DFT results

MgNiO2 (space group P4/m, #83), ion: O, by: vacancy, directions: 1
functional: HSE06 (on a learned potential's structures, which DFT didn't relax again where its forces were small, with any size correction from that potential's own relaxations, and in HSE06's lattice)
remark: here with no correction for the supercell's size
migration barrier for O by vacancies along the easiest path, by HSE06: 2.75 eV

AcKMnO6W (space group Pc, #7), ion: O, by: vacancy, directions: 1
functional: HSE06 (on a learned potential's structures, which DFT didn't relax again where its forces were small, with any size correction from that potential's own relaxations, and in HSE06's lattice)
remark: here with no correction for the supercell's size
migration barrier for O by vacancies along the easiest path, by HSE06: 1.18 eV

CuO4ScZn2 (space group P-3m1, #164), ion: O, by: vacancy, directions: 1
functional: a search for hops corrected in HSE06 (with a learned potential, which alone relaxed some or all structures)
remark: here with no correction for the supercell's size
migration barrier for O by vacancies along the easiest path, by HSE06: 0.37 eV

beryllium aluminate (BeAl2O4) (space group Pnma, #62), ion: O, by: vacancy, directions: 1
functional: a search for hops corrected in HSE06 (with a learned potential, which alone relaxed some or all structures)
remark: here with no correction for the supercell's size
migration barrier for O by vacancies along the easiest path, by HSE06: 1.77 eV

Ca2Ta2O7 (space group Fd-3m), ion: O, by: vacancy, directions: 1
functional: HSE06 (on a learned potential's structures, which DFT didn't relax again where its forces were small, with any size correction from that potential's own relaxations, and in HSE06's lattice)
migration barrier for O by vacancies along the easiest path, by HSE06: 3.02 eV

tetragonal tin monoxide, ion: O, by: vacancy, directions: 1
functional: a search for hops corrected in HSE06 (with a learned potential, which alone relaxed some or all structures)
remark: here with no correction for the supercell's size
migration barrier for O by vacancies along the easiest path, by HSE06: 0.34 eV

LaLuO5Ti (space group Pnma, #62), ion: O, by: vacancy, directions: 1
functional: HSE06 (on a learned potential's structures, which DFT didn't relax again where its forces were small, with any size correction from that potential's own relaxations, and in HSE06's lattice)
migration barrier for O by vacancies along the easiest path, by HSE06: 0.22 eV

La3Li3O12W2 (space group Ia-3d, #230), ion: O, by: vacancy, directions: 1
functional: a search for hops corrected in HSE06 (with a learned potential, which alone relaxed some or all structures)
remark: here with no correction for the supercell's size
migration barrier for O by vacancies along the easiest path, by HSE06: 1.15 eV

bixbyite alumina, ion: O, by: vacancy, directions: 1
functional: a search for hops corrected in HSE06 (with a learned potential, which alone relaxed some or all structures)
migration barrier for O by vacancies along the easiest path, by HSE06: 0.64 eV

Ni3O4Pb (space group P4/nmm, #129), ion: O, by: vacancy, directions: 1
functional: a search for hops corrected in HSE06 (with a learned potential, which alone relaxed some or all structures)
remark: here with no correction for the supercell's size
migration barrier for O by vacancies along the easiest path, by HSE06: 0.36 eV

scandium chromite (ScCrO3) (space group R3c, #161), ion: O, by: vacancy, directions: 1
functional: HSE06 (on a learned potential's structures, which DFT didn't relax again where its forces were small, with any size correction from that potential's own relaxations, and in HSE06's lattice)
remark: here with no correction for the supercell's size
migration barrier for O by vacancies along the easiest path, by HSE06: 1.00 eV

Al2WO6 (space group P-31m), ion: O, by: vacancy, directions: 1
functional: a search for hops corrected in HSE06 (with a learned potential, which alone relaxed some or all structures)
remark: here with no correction for the supercell's size
migration barrier for O by vacancies along the easiest path, by HSE06: 1.87 eV